BeHg₃S₄ (#215) | sX-LDA | 50th-percentile optical transition energy: 5.145 eV
wurtz-stannite Li₂CdGeO₄, Zn_Cd defect, 1/4 substitution | optPBE-vdW | 50th-percentile optical transition energy: 8.846 eV